Compound & System & Method & Remark & Electric quadrupole coupling constant C_Q of the O-17 nucleus [MHz] \\
\hline
glassy InGaZnO$_{4}$ & O atom (bonded to 1 In, 1 Ga and 2 Zn; 3.18 Å from the defect) at an O vacancy (charge 0; the missing O was bonded to 1 Ga and 2 Zn; nearest metals Ga at 1.5 Å, Zn at 1.5 Å, Zn at 2.2 Å, Ga at 3.2 Å and Ga at 3.6 Å) & LAK on r2SCAN geometries & such values missed their lab check; a learned potential made the glass & 2.60 \\